Computed values

DFT-r2SCAN predicts that Ta migration by the vacancy mechanism in NiAl [Pm-3m] (on Al's site, paired with a vacancy of Al, rich limits set by the pure elements or spontaneous vacancies, ignoring other compounds) (remark: this method missed its lab check; an upper bound; diffusion in real samples may be far faster) has an activation energy of diffusion with equilibrium vacancies (Ni-rich) of 2.77 eV and an activation energy of diffusion with equilibrium vacancies (Al-rich) of 3.82 eV. DFT-r2SCAN predicts that N(i) in monoclinic ZrO2 [P21/c, #14] (defect charge of +1) (remark: such values missed their lab check, which had only other elements) has an initial-state Zr 3d binding-energy shift from the perfect crystal (one atom 2.2 Å from the defect's centre) of 0.07 eV, an initial-state Zr 3d binding-energy shift from the perfect crystal (one atom 2.5 Å from the defect's centre) of 0.19 eV, an initial-state Zr 3d binding-energy shift from the perfect crystal (one atom 3.0 Å from the defect's centre) of 0.35 eV, an initial-state Zr 3d binding-energy shift from the perfect crystal (one atom 3.1 Å from the defect's centre) of 0.35 eV, an initial-state Zr 3d binding-energy shift from the perfect crystal (one atom 3.2 Å from the defect's centre) of 0.13 eV and an initial-state Zr 3d binding-energy shift from the perfect crystal (one atom 3.5 Å from the defect's centre) of 0.33 eV.